{"formula": "Fd-3m Mg₂GeO₄(111)/P6₃mc ZnO(11-20) junction", "xc": "r2SCAN+rVV10 with HSE06 band edges", "valence band offset of the film with respect to the substrate [eV]": -1.11, "conduction band offset of the film with respect to the substrate [eV]": 1.62}